Computed values

Within PBE0-D3(BJ)/SMD//B3LYP-D4, Si–O scission by HF2⁻(aq) at the SiF2-O linkage of the ring cluster SiF2O(SiH2O)2 representing strained SiO2 (microsolvated by 3 extra waters, 1 mol/L etchant, associative route, not the most favorable path found) (remark: this method missed its lab check) is found to have a Gibbs energy barrier at 25 °C (largest rise from the reactants or any minimum reached first) of 30.6 kJ/mol.